At the r2SCAN molecular dynamics level, the recoil ejection of SiHCl from the surface of clean Si(100)-p(2×2) (buckled dimers) + 5.1 HCl/nm² (kick along the outward normal to the group SiHCl as a whole, which has 2 Si-Si bonds to the surface and whose Si lies 1.93 Å below the highest atom, 1.18 nm² cell at 0 K, one trajectory after a recoil of 6.046 eV) shows a greatest force pulling the SiHCl back of 3.58 eV/Å, a rise of the SiHCl at the greatest force of 1.1 Å, an angle of its flight from the normal (as the SiHCl comes clear) of 9 degrees, a kinetic energy of its lateral motion (as the SiHCl comes clear) of 0.00 eV, a kinetic energy of its rotation and vibration (as the SiHCl comes clear) of 0.06 eV and a kinetic energy of the slab (as the SiHCl comes clear) of 0.99 eV.